Formula  Space group  System  Theory  Nearest-neighbor distance averaged over all atoms [angstrom]  Average distance from the Y site to its 6 nearest neighbors [angstrom]
Be2YN2Cl  P-6m2  lattice fixed to that of Be2ScN2Cl  DFT-PBE  1.937  2.316